{"compound": "Zn11AuZr", "space_group": "C2/m, monoclinic", "method": "r2SCAN", "bulk modulus [GPa]": 112}
{"compound": "AlBiSe2", "space_group": "C2/c, monoclinic", "method": "r²SCAN+rVV10", "colour CIELAB (L*)": 69, "colour CIELAB (a*)": -6, "colour CIELAB (b*)": 1, "colour CIELAB (C*)": 6}
{"compound": "PbCsPO4", "space_group": "Pnma, orthorhombic", "method": "r2SCAN", "electron density of states mass [m_e]": 1.8, "effective density of conduction states at 300 K [per cm³]": 6.1e+19, "distance to the next conduction band [eV]": 0.26, "hole mass [m_e]": 3.0, "hole density of states mass [m_e]": 7.5, "effective density of valence states at 300 K [per cm³]": 5.1e+20}
{"compound": "PtCoO4", "space_group": "P2_1/c, monoclinic", "method": "r²SCAN+U", "magnetisation [T]": 0.20, "spin polarisation at Fermi level [%]": -98}